K₂Mg₂BiSb (P4/nmm), gap: HSE06, wavelength: 589, thickness: 500
functional: r²SCAN with independent particles and HSE06's gap, at long wavelengths
index of refraction n(λ → ∞) at the independent-particle level: 2.84
zero-frequency birefringence at the independent-particle level: 0.099

Cs₂CuAuSe₆ (C2), gap: HSE06, wavelength: 589, thickness: 500
functional: r²SCAN+rVV10 with independent particles and HSE06's gap, at long wavelengths
index of refraction n(λ → ∞) at the independent-particle level: 2.76
zero-frequency birefringence at the independent-particle level: 0.675

RhTe6Cl3 (R-3c), gap: HSE06, wavelength: 589, thickness: 500
functional: r²SCAN+rVV10 with independent particles and HSE06's gap, at long wavelengths
index of refraction n(λ → ∞) at the independent-particle level: 3.25
zero-frequency birefringence at the independent-particle level: 0.207

Mg₂CoO₃ (Immm), gap: HSE06, wavelength: 400, thickness: 500
functional: r²SCAN+U with independent particles and HSE06's gap, at long wavelengths
index of refraction n(λ → ∞) at the independent-particle level: 1.83
zero-frequency birefringence at the independent-particle level: 0.031

Cs₂CuVS₄ (Fddd), gap: HSE06, wavelength: 589, thickness: 500
functional: r²SCAN+rVV10 with independent particles and HSE06's gap, at long wavelengths
index of refraction n(λ → ∞) at the independent-particle level: 2.21
zero-frequency birefringence at the independent-particle level: 0.258

SrZrF₆ (Cmme), gap: HSE06, wavelength: 589, thickness: 500
functional: r²SCAN with independent particles and HSE06's gap, at long wavelengths
index of refraction n(λ → ∞) at the independent-particle level: 1.53
zero-frequency birefringence at the independent-particle level: 0.020

KAg₂BS₃ (P2/c), gap: HSE06, wavelength: 589, thickness: 500
functional: r²SCAN+rVV10 with independent particles and HSE06's gap, at long wavelengths
index of refraction n(λ → ∞) at the independent-particle level: 2.31
zero-frequency birefringence at the independent-particle level: 0.150

LiAg₂SbS₃ (Cc), gap: HSE06, wavelength: 589, thickness: 500
functional: r²SCAN+rVV10 with independent particles and HSE06's gap, at long wavelengths
index of refraction n(λ → ∞) at the independent-particle level: 2.67
zero-frequency birefringence at the independent-particle level: 0.163

RbInH2 (Cmcm), gap: HSE06, wavelength: 589, thickness: 500
functional: r²SCAN with independent particles and HSE06's gap, at long wavelengths
index of refraction n(λ → ∞) at the independent-particle level: 2.32
zero-frequency birefringence at the independent-particle level: 0.956

Na5LiSb2 (P-6m2), gap: HSE06, wavelength: 808, thickness: 500
functional: r²SCAN with independent particles and HSE06's gap, at long wavelengths
index of refraction n(λ → ∞) at the independent-particle level: 2.71
zero-frequency birefringence at the independent-particle level: 0.019

Ba₅SrO₂(CO₄)₂ (C2), gap: HSE06, wavelength: 589, thickness: 500
functional: r²SCAN with independent particles and HSE06's gap, at long wavelengths
index of refraction n(λ → ∞) at the independent-particle level: 1.86
zero-frequency birefringence at the independent-particle level: 0.014

LuSBr (Pmmn), gap: HSE06, wavelength: 589, thickness: 500
functional: r²SCAN+D4 with independent particles and HSE06's gap, at long wavelengths
index of refraction n(λ → ∞) at the independent-particle level: 2.11
zero-frequency birefringence at the independent-particle level: 0.112

CuGe4P3 (Pc), gap: HSE06, wavelength: 589, thickness: 500
functional: r²SCAN with independent particles and HSE06's gap, at long wavelengths
index of refraction n(λ → ∞) at the independent-particle level: 3.74
zero-frequency birefringence at the independent-particle level: 0.032